Computed values

r2SCAN+rVV10, for the best-conducting or the mean polarisation predicts that Na8Ag3 (space group #166) has a ħω_p of the lowest plasmon (most conductive polarisation or polarisation average) of 7.14 eV. PBEsol, for the best-conducting or the mean polarisation gives α-Co3Sn2 (wavelength: 555, thickness: 200) (remark: above a zero of ε1 at 2.15 eV that is too damped to count) a ħω_p of the lowest plasmon (most conductive polarisation or polarisation average) of 15.47 eV. r2SCAN, for the best-conducting or the mean polarisation predicts that Ca7LaN3 (space group P3m1) (remark: above a zero of ε1 at 2.09 eV that is too damped to count) has a ħω_p of the lowest plasmon (most conductive polarisation or polarisation average) of 10.40 eV. r2SCAN+rVV10, for the best-conducting or the mean polarisation gives K2Sb3Te6 (space group #12) (wavelength: 633, thickness: 10) (remark: above a zero of ε1 at 0.59 eV that is too damped to count) a ħω_p of the lowest plasmon (most conductive polarisation or polarisation average) of 6.29 eV. r2SCAN, for the best-conducting or the mean polarisation gives NiZnSb (space group F-43m) (remark: above a zero of ε1 at 1.66 eV that is too damped to count) a ħω_p of the lowest plasmon (most conductive polarisation or polarisation average) of 15.82 eV. r2SCAN, for the best-conducting or the mean polarisation predicts that La5CuBi3 (space group #193) (remark: above a zero of ε1 at 1.20 eV that is too damped to count) has a ħω_p of the lowest plasmon (most conductive polarisation or polarisation average) of 10.59 eV. PBEsol, for the best-conducting or the mean polarisation gives InNb3N4 (space group #221) (wavelength: 633, thickness: 10) (remark: above a zero of ε1 at 2.87 eV that is too damped to count) a ħω_p of the lowest plasmon (most conductive polarisation or polarisation average) of 13.80 eV. r2SCAN, for the best-conducting or the mean polarisation gives Ti3Au (space group #63) (remark: above a zero of ε1 at 0.59 eV that is too damped to count) a ħω_p of the lowest plasmon (most conductive polarisation or polarisation average) of 13.63 eV. r2SCAN, for the best-conducting or the mean polarisation gives Nd2CoAl4Ge2 (space group I4/mmm) (remark: above a zero of ε1 at 0.80 eV that is too damped to count) a ħω_p of the lowest plasmon (most conductive polarisation or polarisation average) of 15.24 eV. r2SCAN, for the best-conducting or the mean polarisation predicts that Th2Rh2Cd (space group #127) (remark: above a zero of ε1 at 0.81 eV that is too damped to count) has a ħω_p of the lowest plasmon (most conductive polarisation or polarisation average) of 13.15 eV. r2SCAN+rVV10, for the best-conducting or the mean polarisation predicts that NaHf3S6 (space group #12) (wavelength: 633, thickness: 10) has a ħω_p of the lowest plasmon (most conductive polarisation or polarisation average) of 1.25 eV and a photon energy for an interband contribution of 1 to the imaginary permittivity (light polarized along the best-conducting direction or polarization-averaged) of 2.53 eV. r2SCAN, for the best-conducting or the mean polarisation gives Hf3InO (space group #63) (remark: above a zero of ε1 at 1.83 eV that is too damped to count) a ħω_p of the lowest plasmon (most conductive polarisation or polarisation average) of 14.32 eV. r2SCAN, for the best-conducting or the mean polarisation gives TaNbW (space group Fmm2) (remark: above a zero of ε1 at 2.45 eV that is too damped to count) a ħω_p of the lowest plasmon (most conductive polarisation or polarisation average) of 23.34 eV. r2SCAN, for the best-conducting or the mean polarisation predicts that YCBr (space group C2/m) has a ħω_p of the lowest plasmon (most conductive polarisation or polarisation average) of 2.47 eV. PBEsol, for the best-conducting or the mean polarisation predicts that Sc3TiN4 (space group #65) (wavelength: 633, thickness: 10) has a ħω_p of the lowest plasmon (most conductive polarisation or polarisation average) of 1.48 eV. r2SCAN, for the best-conducting or the mean polarisation gives CuZn7 (space group Fm-3m) a ħω_p of the lowest plasmon (most conductive polarisation or polarisation average) of 12.07 eV. r2SCAN, for the best-conducting or the mean polarisation gives YNi3ZnAl (space group #10) (remark: above a zero of ε1 at 5.47 eV that is too damped to count) a ħω_p of the lowest plasmon (most conductive polarisation or polarisation average) of 14.41 eV. r2SCAN, for the best-conducting or the mean polarisation gives Mg4Pt2GaGe (space group #187) (remark: above a zero of ε1 at 3.39 eV that is too damped to count) a ħω_p of the lowest plasmon (most conductive polarisation or polarisation average) of 14.85 eV. r2SCAN+rVV10, for the best-conducting or the mean polarisation gives PrCu2Si2 (space group #139) (remark: above a zero of ε1 at 1.12 eV that is too damped to count) a ħω_p of the lowest plasmon (most conductive polarisation or polarisation average) of 15.47 eV. r2SCAN, for the best-conducting or the mean polarisation predicts that Fe6AlB2 (space group #71) has a ħω_p of the lowest plasmon (most conductive polarisation or polarisation average) of 21.41 eV. PBEsol, for the best-conducting or the mean polarisation gives Al3Se4 (space group #215) (wavelength: 633, thickness: 10) a ħω_p of the lowest plasmon (most conductive polarisation or polarisation average) of 1.70 eV. r2SCAN, for the best-conducting or the mean polarisation gives LuAlB4 (space group Pbam) (remark: above a zero of ε1 at 3.89 eV that is too damped to count) a ħω_p of the lowest plasmon (most conductive polarisation or polarisation average) of 19.78 eV. r2SCAN, for the best-conducting or the mean polarisation predicts that ZrNb3C4 (space group #166) (remark: above a zero of ε1 at 2.03 eV that is too damped to count) has a ħω_p of the lowest plasmon (most conductive polarisation or polarisation average) of 17.90 eV. PBEsol, for the best-conducting or the mean polarisation predicts that LaMg2Bi2 (space group #164) (wavelength: 633, thickness: 10) (remark: above a zero of ε1 at 1.03 eV that is too damped to count) has a ħω_p of the lowest plasmon (most conductive polarisation or polarisation average) of 11.35 eV. r2SCAN, for the best-conducting or the mean polarisation gives Cu5Zn8 (space group #217) (remark: above a zero of ε1 at 0.90 eV that is too damped to count) a ħω_p of the lowest plasmon (most conductive polarisation or polarisation average) of 13.44 eV. r2SCAN, for the best-conducting or the mean polarisation predicts that SrCa2Zn4 (space group #71) (remark: above a zero of ε1 at 3.47 eV that is too damped to count) has a ħω_p of the lowest plasmon (most conductive polarisation or polarisation average) of 10.37 eV. r2SCAN, for the best-conducting or the mean polarisation predicts that PrGeSi (space group #74) has a ħω_p of the lowest plasmon (most conductive polarisation or polarisation average) of 14.56 eV. r2SCAN, for the best-conducting or the mean polarisation predicts that HfTaC2 (space group R-3m) (remark: above a zero of ε1 at 1.97 eV that is too damped to count) has a ħω_p of the lowest plasmon (most conductive polarisation or polarisation average) of 22.50 eV. r2SCAN, for the best-conducting or the mean polarisation predicts that pentaniobium trisilicide (space group #140) (remark: above a zero of ε1 at 1.63 eV that is too damped to count) has a ħω_p of the lowest plasmon (most conductive polarisation or polarisation average) of 20.04 eV. r2SCAN, for the best-conducting or the mean polarisation gives ScPtIn (space group #189) (remark: above a zero of ε1 at 1.15 eV that is too damped to count) a ħω_p of the lowest plasmon (most conductive polarisation or polarisation average) of 11.78 eV. r2SCAN+rVV10, for the best-conducting or the mean polarisation gives YCo2B2 (space group #139) (remark: above a zero of ε1 at 2.36 eV that is too damped to count) a ħω_p of the lowest plasmon (most conductive polarisation or polarisation average) of 14.50 eV. r2SCAN, for the best-conducting or the mean polarisation gives Sc5As4S (space group #71) a ħω_p of the lowest plasmon (most conductive polarisation or polarisation average) of 0.89 eV.